Crystal & Symmetry & System & Functional & Remark & Result \\
\hline
KNaGe2As2 & - & slab cut parallel to the (11-20) plane, film thickness ~8 Å & LDA & - & ionization potential 3.2 eV \\
CaRuBN & P4/nmm & Ir substituting for Ru, 12.5% Ir & r²SCAN & - & lattice constant a 3.598 Å; lattice constant c 8.004 Å; mean distance from the doped site to its 8 nearest neighbours 2.431 Å; change in volume per atom 0.335 % \\
CoPt9Pd2 & P4/mmm, No. 123 & Ru atom occupying a Co lattice site, 1 out of 4 & PBEsol & not the ground state & density of states within about 0.4 eV of the Fermi level 1.429 states/eV per atom; spin polarisation near the Fermi level -10.22 %; largest spin moment on one atom 2.106 μB \\
β-sodium azide(10-10) slab & - & 5.3 Å thin film & rMS-RPBEl & doubtful: it includes the strain energy of another functional's geometry & surface energy 0.4 J/m² \\
La2Pt3NiIn2 & P3m1 & - & r²SCAN & - & lattice constant a 4.591 Å; lattice constant c 9.541 Å \\
Mg5Au3(100) slab & I4/mcm, No. 140 & 10.6 Å thin film & PBEsol & - & surface energy 1.2 J/m² \\
Hf2MnFeIr2Al2 & P-4m2, No. 115 & Zn atom occupying a Mn lattice site, 1 out of 4 & SevenNet-0 (machine-learned potential) & - & substitution energy 0.2 eV \\
Mg4LaGa3 & P4/mmm, No. 123 & neutral Ga vacancy (9-fold site), relative to the pure elements, supercell of 32 atoms & OFR2 & doubtful: it includes the strain energy of another functional's geometry & defect formation energy 1.9 eV \\
Pb2CdS3(001) slab & Immm, No. 71 & 18.2 Å thin film & LDA & - & calculated smallest direct gap 0.787 eV \\
ZrSn2S2Se4 & - & As atom occupying a Se lattice site (site 4 of 4) in a sheet, 1 out of 12 & PBEsol & doubtful & work function 5.9 eV \\
Na2PtS2 & Immm & - & HSE06 & doubtful & mean electron mass 0.41 electron masses \\
RuPt(11-20) slab & R-3m, No. 166 & 8.1 Å thin film & PBEsol & - & density of states within about 0.2 eV of the Fermi level 1.592 states/eV per atom \\
MgSc2Fe & P4/mmm & (110) surface, 8.8 Å film & r2SCAN+rVV10 & - & density of states within about 0.2 eV of the Fermi level 1.056 states/eV per atom \\
Zn3CdSn4As6Sb2 & P1, No. 1 & - & r²SCAN & - & mean distance from Zn to its 4 nearest neighbours 2.526 Å \\
Sn2Si3C2Ge3 & I-4m2, No. 119 & Pb atom occupying a Si lattice site (next to 4 C), 1 out of 15 & PBEsol & - & density of states within about 0.4 eV of the Fermi level 0.165 states/eV per atom \\
V4Pd5 & I4/mmm, No. 139 & - & r²SCAN & - & volume 14 Å³ per atom \\